DFT results

amorphous HfO<sub>2</sub> film on a monolayer of WS<sub>2</sub>, mean line of the regular Hf atoms inside the amorphous HfO2 in a stack by PBEsol on HSE06+D3(BJ) geometries (remark: one small model of the interface; the frozen core made Hf's shifts 21% too large in test molecules) -> standard deviation of per-atom Hf 4f shifts in the initial-state approximation 0.25 eV
4H-carborundum, Mn<sub>Si</sub>, 4H polytype, charge +1, spin 1, on the hexagonal site of Si, about C3v symmetry, nucleus: C with 4 Si at 1.87 to 1.90 Å, 3.61 Å from the atom with the most spin, mean of 3 alike by DD-PBE0 on HSE06 geometries (remark: may be spin-contaminated) -> isotropic ¹³C hyperfine coupling constant 0.63 MHz, dipolar ¹³C hyperfine coupling constant T (A∥ = a<sub>iso</sub> + 2T) 0.53 MHz, N↑ − N↓ in the atom's Voronoi cell 0.000 electrons
non-crystalline TiO<sub>2</sub> with 4.1 surface OH groups per square nanometer, reaction O-H* + Ti(NMe2)4 → O-Ti(NMe2)3* + HNMe2 (Ti(NMe2)4 = tetrakis(dimethylamido)titanium), 1.46 nm² cell, gas at 10 Pa by transition-state theory on HSE06-D3(BJ)//r2SCAN+rVV10 (remark: r2SCAN+rVV10 missed its lab check on sticking probabilities; an upper limit; no saddle was found; one patch of a glass that a learned potential made) -> log10 of net reaction events per site per second at 150 °C, disregarding competing reactions 4.2, log10 of net reaction events per site per second at 250 °C, disregarding competing reactions 4.2, log10 of net reaction events per site per second at 350 °C, disregarding competing reactions 4.1, log10 of net reaction events per site per second at 450 °C, disregarding competing reactions 4.1
(001)Si/SiO<sub>2</sub> structure (model no. 2), Si atom (bonded to 3 O at 1.64 to 1.65 Å and 1 Si at 2.49 Å; 1.4 Å from the defect's centre; 4.1 Å into the amorphous SiO2 from the interface) at an O vacancy (charge 0; 5.2 Å into the amorphous SiO2 from the interface) in a stack by HSE06 ΔSCF (remark: atoms' shifts narrowly missed their lab check; one small model of the interface; the frozen core made Si's shifts 12% too large in test molecules) -> ΔE<sub>B</sub>(Si 2p) relative to the same atom in the defect-free system -0.64 eV